First-principles data

[G0W0@ωB97X-D3(BJ)//ωB97X-D3(BJ)] gaseous CF4, name: carbon tetrafluoride (remark: not checked against measurements): negative of the energy of occupied level 4 relative to vacuum, counted from the highest, degenerate levels grouped = 22.1 eV, negative of the energy of occupied level 5 relative to vacuum, counted from the highest, degenerate levels grouped = 24.9 eV, negative of the energy of occupied level 6 relative to vacuum, counted from the highest, degenerate levels grouped = 39.2 eV